Calculated properties

Calculations on the etch step *GaBr + Br2(g) → *GaBr-Br + Br (on 1 As), where Br is shared with Ga (Br2 splitting its Br-Br bond; once the site has reacted with 1 Br2) on bare (110) surface of GaAs (1.35 nm² slab model) with r²SCAN+rVV10 (remark: not checked against measurements; a barrierless path may exist; a higher saddle may lie on the way; a lower path may exist; the molecule first splits at other atoms; the saddle covers only a later part of the step) yield an Ea from the start of the path of 0.78 eV and an E(TS) − E(separated reactants) of -1.48 eV.
Calculations on the reaction GeH3* + H* → GeH2* + H2(g) (elimination from an adsorbed fragment; the group's H leaves with the other site's H) at two bonded surface atoms (Ge-GeH3 and Ge-H) on otherwise hydrogen-terminated Ge(110) surface (lateral cell area of 1.36 nm²) with HSE06-D3(BJ)//r²SCAN+rVV10 with a ωB97M-V cluster correction (remark: not checked against measurements) yield an activation barrier of 2.25 eV.